First-principles data

Calculations on a Zn atom (bonded to 4 O at 1.92 to 2.03 Å) in amorphous Ga-Zn oxide (Ga:Zn = 1:2) (defect-free, quenched sample 3) with r²SCAN with semicore states (remark: such values missed their lab check; a learned potential made the glass) yield a ⁶⁷Zn C_Q of 20.6 MHz.